| compound | space group | case | functional | remark | result |
|---|---|---|---|---|---|
| bilayer of ZrSSe (S-Zr-Se from the bottom) on ZrSSe (Se-Zr-S from the bottom) in AcB CaB stacking | - | anion positions in capital letters, lowest atomic plane first | rev-vdW-DF2 with spin-orbit coupling | not checked against measurements | V_top − V_bottom (mean electrostatic potential at each layer's atoms) -13.4 mV |
| (2×1)-reconstructed Si(100) surface with each dimer capped by one NH2 and one H and all NH2 on the same side of the row | - | band of the Hf-N stretch of NH bonded to Hf and Si (one mode per cell) at the reacting site after the step N-H* + Hf(NEtMe)4 → N-Hf(NEtMe)3* + HNEtMe, cell area 1.2 nm² | rev-vdW-DF2 | not checked against measurements; the product may have lower forms | infrared intensity per cell for polarization perpendicular to the surface 3.0 km/mol |
| amorphous La2Si2O7 with one added La atom | - | charge state q = +2, electron chemical potential at midgap, average over the cells' most stable sites | r²SCAN+rVV10 on r²SCAN geometries | not checked against measurements; a learned potential made the glass; charge or spin leaves the guest in some cells | solution energy with respect to elemental bulk La -3.54 eV; E_sol (ref. free La atom) -7.76 eV |
| Ni diffusion in bulk hcp Ru | - | - | r2SCAN meta-GGA | this method missed its lab check | E_a (diffusion, incl. any defect formation) 4.82 eV |
| elementary step Al(N(CH3)2)2(EtCp)(ads) → Al(N(CH3)2)2(ads) + EtCp(ads) on NiAl(100) (Al termination) | - | - | rev-vdW-DF2 | this method puts whole depositions too far uphill; an adsorbate's ring lies on the surface, and has nearly left its metal | Δ_rE for separately adsorbed species -0.54 eV |
| zirconium orthosilicate (ZrSiO4) | I41/amd | oxygen–silicon divacancy, charge -3, spin 1/2, about Cs symmetry, nucleus: Zr with 7 O at 2.14 to 2.30 Å, with the most spin | DD-PBE0 on HSE06 geometries | hardly checked against measurements for such a metal; much of the isotropic part may be the PAW potential's error; the isotropic part is numerically unsure by about 3 MHz; the orbital term is left out, and may be large; the isotropic part lacks core polarization | isotropic component of the ⁹¹Zr hyperfine tensor -71.6 MHz |
| the reaction CH3OH* → CH2OH* + H* on Mo(110) precovered with 4.5 N(CH3)2 per nm² | - | 1.12 nm² cell | rev-vdW-DF2 | this method missed its lab check on clean surfaces' barriers; the layer rearranges into a higher form than its reference, and a lower one may exist | energy barrier for the surface reaction from the adsorbed initial state 0.67 eV; E_a of the reverse step, with the products adsorbed apart as the reference 1.10 eV; E_TS − E(gas-phase reactant) 0.37 eV |
| tetragonal SrTiO3 | I4/mcm | Ru on Ti's site, charge +1, spin 3/2, about C1 symmetry, nucleus: Ru with 6 O at 1.90 to 1.96 Å, part of the defect and with the most spin | r²SCAN on HSE06 geometries | some of the distortion may be the host's own | net spin within the atom's Voronoi cell 1.910 electrons |
| the reaction Rh(CH2CHCH2)(CO)2(g) + 8 H2O(g) → Rh(s) + 5 CO2(g) + 21/2 H2(g) | - | - | r²SCAN+rVV10//rev-vdW-DF2 | this method missed its lab check, putting depositions too far uphill | ΔE_elec of reaction 3.01 eV; reaction free energy at 200 °C with each gas at 1 bar -1.80 eV; reaction free energy at 300 °C with each gas at 1 bar -2.42 eV; reaction free energy at 400 °C with each gas at 1 bar -3.08 eV |
| HfB2 | P6/mmm | Ir migration by the vacancy mechanism, on Hf's site, paired with a vacancy of Hf | optB86b-vdW on r²SCAN geometries | not checked against measurements; may not be converged with the cell's size | binding energy of the solute–vacancy pair (positive values mean binding) 0.66 eV |
| formation of RhH(CH2CHCH2)(CH3O)(CO)2 from Rh(CH2CHCH2)(CO)2 and CH3OH by gas-phase oxidative addition | - | - | transition-state theory with Eckart tunneling on PW6B95-D3(BJ)//ωB97X-D3(BJ) | the same calculation in ωB97M-V missed its lab check on rates; may be far slower at low pressure | decadic logarithm of the reaction rate constant in cm³ per molecule per second at 100 °C in the high-pressure limit -39.3; decadic logarithm of the reaction rate constant in cm³ per molecule per second at 200 °C in the high-pressure limit -34.1; decadic logarithm of the reaction rate constant in cm³ per molecule per second at 300 °C in the high-pressure limit -30.7; decadic logarithm of the reaction rate constant in cm³ per molecule per second at 400 °C in the high-pressure limit -28.2 |
| α-Al2O3 | R-3c | La on Al's site next to interstitial Cu, charge 0, spin 1/2, about C1 symmetry, nucleus: O with 4 Al at 1.85 to 1.99 Å, 2.4 Å from the atom with the most spin | HSE06 hybrid DFT | this charge is never the stable one | smallest-magnitude principal value of the ¹⁷O hyperfine tensor -62.2 MHz; ¹⁷O principal hyperfine coupling constant (middle by magnitude) -62.5 MHz; ¹⁷O principal hyperfine coupling constant (largest in magnitude) -86.2 MHz; A_iso^core(¹⁷O) 5.43 MHz |